formula & space group & case & functional & remark & result \\
\hline
aluminum & Fm-3m, no. 225 & randomly distributed Mo_Al substitutional defects, N$_{defects}$/N$_{sites}$ = 2.9/100 & PBEsol & - & atomic RMSD from ideal lattice sites 0.06 Å; largest principal lattice strain in any cell vs. the perfect crystal at the same volume (±2 points) 0.5 % \\
diffusion of the pair of substitutional W and a vacancy on Al sites along the Σ5 (310)[001] symmetric tilt grain boundary in CsCl-type IrAl & - & - & r²SCAN & not checked against measurements; not relaxed in its magnetic state & segregation energy relative to the same defect in bulk IrAl (negative = favourable) -1.50 eV \\
near-interface oxygen interstitial in SiO$_2$/Si(001) model 3 & - & d = 2.4 Å from interface 1 into a-SiO$_2$, bonding: 2 Si (q = 0), 2 Si (q = -2) & r²SCAN & one site in one model; shallow levels aren't counted; the defect moves or rebonds away from this site; its depth differs with its charge & stable charge state q for E$_F$ = E$_V$ (Si) 0.00 e; stable charge state with the Fermi level at the conduction band minimum of Si -2 e \\
Br-terminated Si(100)-(2×1) (one Br per dimer atom) & - & recoil ejection of Si from the surface, outward normal kick of 17.93 eV, Si site with 4 Si-Si bonds to the surface, 3.31 Å down from the uppermost atom, 1.18 nm² surface cell at 0 K, one trajectory & r2SCAN molecular dynamics & - & height of the Si atom above its initial position at 4.92 fs 0.54 Å; height of the Si atom above its initial position at 10.21 fs 1.07 Å; height of the Si atom above its initial position at 14.98 fs 1.52 Å; height of the Si atom above its initial position at 21.01 fs 2.05 Å; height of the Si atom above its initial position at 27.65 fs 2.57 Å; height of the Si atom above its initial position at 35.64 fs 3.08 Å \\
reaction RuF* → Ru* + F* on Ru/Si-terminated CsCl-type RuSi(110) precovered with 4.1 F per nm² & - & 0.97 nm² surface supercell & RPBE//rev-vdW-DF2 & the surface itself rearranges & reaction barrier measured from the adsorbed reactant 1.03 eV; E$_{TS}$ − E(separately adsorbed products) 0.75 eV; difference in gas-referenced transition-state energy between the covered and clean surfaces (covered − clean) 0.17 eV \\
wurtzite aluminum nitride & - & Ge$_\text{Al}$–Va$_\text{Al}$ pair, charge -1, spin 1/2, about Cs symmetry, nucleus: Al with 4 N at 1.89 to 1.91 Å, 2.79 Å from the atom with the most spin & DD-PBE0 on HSE06 geometries & - & ²⁷Al nuclear quadrupole coupling constant (NQCC) 2.57 MHz; site spin magnetisation (Voronoi-cell integration) -0.001 electrons \\
amorphous In-Zn oxide (In:Zn = 1:3) & - & Zn atom (neighbours O at 1.88, 1.89 and 1.90 Å; nearest metal Zn at 2.74 Å; 2.22 Å from the defect) at an O vacancy (charge +2; the missing O was bonded to 1 In and 3 Zn; nearest metals Zn at 2.2 Å, Zn at 2.2 Å, In at 2.6 Å, Zn at 2.6 Å and Zn at 3.5 Å) & r²SCAN & such values missed their lab check; a learned potential made the glass & ⁶⁷Zn C_Q 54.0 MHz; electric-field-gradient (EFG) asymmetry η 0.11 \\
third intermediate in the aqueous cleavage of the Ti-N bond of TiF3-NHTi(OH)3 (a cluster model of the oxidised surface of a nitride of Ti) by H2O2 (keeping its O-O bond) & - & 3 further explicit waters, etchant at 1 mol/L, a path on which the metal first binds the new group; at this point: with the bond whole and a new group other than water on the metal & ωB97M-V/SMD//B3LYP-D4 & - & Wiberg bond order (WBO) of the titanium–nitrogen bond to the leaving group 0.42; IAO net charge q(Ti) of the central atom 1.58 e; leaving-nitrogen IAO charge -0.92 e \\
bixbyite yttria & - & Al$_\text{Y}$–Ca$_\text{Y}$ pair, charge 0, spin 1/2, on the Y site with 6 O at a mean 2.28 Å and the Y site with 6 O at a mean 2.28 Å, about C1 symmetry, nucleus: Y with 6 O at 2.23 to 2.38 Å, 2.28 Å from the atom with the most spin & HSE06 & a lower, rearranged state exists & site spin magnetisation (Voronoi-cell integration) -0.007 electrons; net s-electron spin within the atom's projector augmented-wave sphere -0.001 electrons; site-projected net spin of p character (PAW sphere) -0.005 electrons; integrated d spin density inside the atomic PAW sphere -0.009 electrons; f-orbital spin population in the atom's PAW sphere 0.001 electrons \\
the gas-phase oxidative addition Co(CH2CHCH2)(CO)2 + CH3OH → CoH(CH2CHCH2)(CH3O)(CO)2 & - & - & ωB97X-D3(BJ) & a species has a lower, rearranged form; the path may end in a higher isomer of the product & Hirshfeld charge at the Co center of the product 0.07 e \\
H interstitial in amorphous In-Sn-Zn-O (In:Sn:Zn = 3:1:2) & - & - & HSE06 (relaxed in HSE06) + transition-state theory with r2SCAN prefactors & a learned potential made the glass; the activation energy is too high, to judge by measurements on In-Ga-Zn oxides & σ(E$_a$) of the defect diffusivity across samples, q = +1, T = 100–400 °C 0.06 eV \\
the first transition state in the aqueous cleavage of the Ge-Ge bond of Ge(GeH3)(OH)2-GeH3 (a cluster model of germanium) by HF & - & 1 further explicit water, etchant at 1 mol/L, direct path with no adduct; at this point: Ge-F forms, Ge-Ge breaks and H transfer & B3LYP-D4/C-PCM & - & d(Ge–Ge) for the bond to the leaving group 3.181 Å; absolute value of the imaginary frequency 90 cm^-1; length of the forming Ge–F bond 1.865 Å; entering group–reaction centre–leaving group angle 81 degrees \\
α-cristobalite SiO$_2$(101) surface with 4.9 single silanol groups per nm² & - & C atom (in C9H24HfN3; bonded to 3 H and N; one of 3 alike) of the adsorbed product of the step O-H* + Hf(NEtMe)4 → O-Hf(NEtMe)3* + HNEtMe, coverage = 0.61/nm2 & PBEsol ΔSCF on r2SCAN+rVV10 geometries & not checked against measurements; the product may have lower forms & C 1s core-level shift (CLS) vs. C bonded to 3 H and N in gas-phase TEMAH, averaged over 4 such atoms -0.27 eV \\
amorphous In-Zn mixed oxide with a molar In-to-Zn ratio of 2:1 & - & O atom (bonded to 2 In and 1 Zn; 2.90 Å from the defect) at interstitial H (charge -1; as a hydroxyl; nearest metals In at 2.4 Å, In at 2.5 Å, Zn at 2.6 Å, In at 2.7 Å and In at 2.8 Å) & HSE06 on r2SCAN geometries & such values missed their lab check; a learned potential made the glass; it may ionize in a larger cell; metals trap two of the electrons, and in HSE06 such forms are almost never as stable as charge +1; includes a lasting rearrangement of the glass & oxygen-17 quadrupolar coupling C_Q 4.71 MHz \\
Pd adatom on PdSi(100) (MnP-type, Si-terminated) & - & ideal bulk termination & r²SCAN & this method missed its lab check on pure metals' adatoms; its lowest form is Pd on Si's site plus Si adatom; a lower form of the defect may exist; may not be converged with the cell's size; another, rearranged cut of this plane is lower; this ideal face wouldn't be stable in equilibrium & E$_{m∥}$, migration barrier in the [010] direction 0.45 eV; diffusion activation energy Q = E$_f$ + E$_m$ along [010], stoichiometric crystal at 300 °C 0.80 eV; migration energy in the [010] direction referenced to the lowest metastable state on the path 0.25 eV \\
rutile titania & - & Pt$_\text{Ti}$ center, charge +1, spin 1/2, about C1 symmetry, nucleus: O with 3 Ti at 1.92 to 2.05 Å, 2.77 Å from the atom with the most spin & PBEsol on HSE06 geometries & - & ¹⁷O isotropic hyperfine coupling constant -1.04 MHz; electron–nuclear dipolar coupling constant T for ¹⁷O (A∥ = A$_{iso}$ + 2T) -2.98 MHz; site spin magnetisation (Voronoi-cell integration) 0.018 electrons \\
bare Cu(111) slab & - & In atom (bonded to 3 C, and to 3 Cu of the surface) of intact adsorbed (3-dimethylaminopropyl)dimethylindium, coverage = 1.14/nm2 & r2SCAN+rVV10 & partly dissociated, with a bond stretched by over 18%; at best metastable, as a reacted form is lower & shortest In–C bond length 2.21 Å; longest In-C bond distance 2.24 Å; distance from In to the nearest surface Cu atom 2.80 Å; longest In–Cu(surf) bond length 2.90 Å; Δz above the uppermost heavy atom of the adsorbate-free surface 2.4 Å \\
one Cs atom on free-standing monolayer 1H-TaS2 with O in place of one S of the upper face & - & - & r2SCAN+rVV10 on rev-vdW-DF2 geometries & this method missed its lab check; noisy, as this method makes the sheet falsely magnetic & −ΔE$_{ads}$ at the most stable site, relative to the free atom 4.17 eV; transition-state energy for penetration relative to the free atom 5.09 eV; energy change from an adatom on the pristine sheet to the most stable site -0.46 eV; transition-state energy of through-layer migration, adatom on the pristine layer as reference 8.80 eV \\
amorphous In-Ga-Zn oxide (In:Ga:Zn = 2:1:2) & - & In atom (bonded to 5 O; 3.74 Å from the defect) at an O vacancy with one H 2.3 Å away (charge -1; as H on metal; the missing O was bonded to 2 In and 1 Zn; the metals nearest to the vacant site are In at 1.6 Å, In at 1.8 Å, Zn at 2.3 Å, Zn at 2.8 Å and Zn at 3.3 Å) & r²SCAN & such values missed their lab check, which had only other elements; a learned potential made the glass; metals trap two of the electrons, and in HSE06 such forms are almost never as stable as charge +1 & ¹¹⁵In nuclear quadrupole coupling constant (C_Q) -319 MHz; electric-field-gradient (EFG) asymmetry η 0.19 \\
4H-silicon carbide & - & Sc$_\text{Si}$–Sc$_\text{Si}$ pair, Si(k) and Si(k) sites, total magnetization 0 μ_B (q = 0) and 1 μ_B (q = -1), metastable structure at q = -1 & HISS + one-dimensional multiphonon theory with HSE06 coupling & the spin is unsure; may be a broken-symmetry spin state; from an extrapolated curve; near or past the s-wave limit, so it only shows fast capture; such values missed their lab check badly, and real capture can be far faster & σ$_p$(T = 300 K) for direct multiphonon capture of a hole at a defect of charge -1 1.2e-13 cm² \\
ordered Ga$_{0.75}$Al$_{0.25}$P & P-43m, no. 215 & Ir$_\text{Al}$ center, atomically ordered alloy & r2SCAN with HSE06 band edges & a further charge may be stable & highest stable charge state 2 e \\
amorphous In-Ga oxide (In:Ga = 1:2) & - & O atom (bonded to 1 In and 3 Ga; 2.74 Å from the defect) at an O vacancy holding one H (charge +1; as H on metal; the missing O was bonded to 1 In and 2 Ga; nearest metals Ga at 1.9 Å, In at 2.3 Å, Ga at 2.5 Å, Ga at 2.8 Å and Ga at 3.5 Å) & HSE06 on r2SCAN geometries & such values missed their lab check; a learned potential made the glass & oxygen-17 quadrupolar coupling C_Q 1.89 MHz \\
platinum & Fm-3m, no. 225 & unsupported (111) film with a thickness of 1.13 nm, made, 5-atomic-layer slab, ordered H adsorption on the top side at a coverage of 7.5 × 10¹⁴ atoms/cm², conduction along [10-1] at 300 K & RPBE on rescaled PBEsol geometries & not checked against measurements & ballistic Landauer conductance per unit width at μ − E$_F$ = -0.2 eV 23.4 G₀/nm; ballistic Landauer conductance per unit width at μ − E$_F$ = -0.1 eV 25.5 G₀/nm; ballistic Landauer conductance per unit width at μ − E$_F$ = +0.1 eV 18.5 G₀/nm; ballistic Landauer conductance per unit width at μ − E$_F$ = +0.2 eV 16.5 G₀/nm \\
the reaction MoO2Br2(g) + 5 SiH2I2(g) → MoSi2(s) + SiBr2(g) + 2 SiO(g) + 5/2 H2(g) + 5 HI(g) + 5 I(g) & - & - & CCSD(T) with measured sublimation enthalpies and rev-vdW-DF2's formation energy of the solid & - & ΔH(298 K) of reaction 12.02 eV \\